DFT results

We ran DD-PBE0 on O interstitial in amorphous In-Ga-Zn-O (In:Ga:Zn = 2:3:1) (site whose relaxed q = 0 state is a peroxy group, bonds in Å: first O to Ga 2.09, In 2.26 and In 2.42, second O to In 2.18 and 2.28) (remark: a learned potential made the glass; not checked against measurements, and a related check on crystals missed; a single hole may be bound too weakly; one site in one model; includes a lasting rearrangement of the glass; a lower form of another sort isn't counted) and found that its effective correlation energy U is -0.93 eV.